compound; symmetry; case; functional; remark; migration barrier at a hydrostatic volume change of -1.5% [eV]; migration barrier at a hydrostatic volume change of +1.5% [eV]; migration barrier at -2% biaxial strain in the (001) plane [eV]; migration barrier at +2% biaxial strain in the (001) plane [eV]; migration barrier at -1% strain under uniaxial stress along [100] in the most favourable orientation [eV]; migration barrier at +1% strain under uniaxial stress along [100] in the most favourable orientation [eV]
wurtzite BeO; P63mc; S migration by the vacancy mechanism, path: the lowest for long-range travel within one plane, on O's site, paired with a vacancy of O, charge +2; r2SCAN; "a rival form or path lies close; not checked against measurements"; 2.584; 2.537; 2.471; 2.634; 2.460; 2.521